Calculated properties

Within DFT-r2SCAN, the (103) surface of tetragonal Hf4IrTl [P4/mmm] is found to have a surface energy σ of 1.56 J m⁻².
Within r2SCAN+rVV10, the (010) surface of ThPb4Bi [Cmcm] is found to have a surface energy σ of 0.47 J m⁻².
Within r2SCAN+rVV10, the (11-20) surface of trigonal AlBaGeH [P3m1] is found to have a surface energy σ of 0.98 J m⁻².
The (001) surface of VCr [P4/nmm] (no spin) was studied in DFT-PBE, where its surface energy σ equals 3.04 J m⁻².
Within DFT-PBE, the (111) surface of C15 Ir2Sr is found to have a surface energy σ of 1.14 J m⁻².
The (001) surface of tetragonal BiO5Th3 [P4/nmm] was studied in r2SCAN+rVV10, where its surface energy σ equals 0.36 J m⁻².
The (001) surface of AcNiGe [P4/nmm] (no spin) was studied in DFT-r2SCAN, where its surface energy σ equals 0.37 J m⁻².
Within r2SCAN+rVV10, the (10-12) surface of hexagonal BaBeSi [P6_3/mmc] is found to have a surface energy σ of 0.82 J m⁻².
Within DFT-r2SCAN, the (110) surface of ScBeSi [I41md] is found to have a surface energy σ of 1.73 J m⁻².
The (100) surface of tetragonal HfO4Pb [P-42_1m] was studied in r2SCAN+rVV10, where its surface energy σ equals 1.47 J m⁻².
The (100) surface of monoclinic K4SbTe11Zr6 [Pm] was studied in DFT-r2SCAN, where its surface energy σ equals 0.29 J m⁻².
Within r2SCAN+rVV10, the (111) surface of tungsten aluminium boride MAB phase is found to have a surface energy σ of 2.46 J m⁻².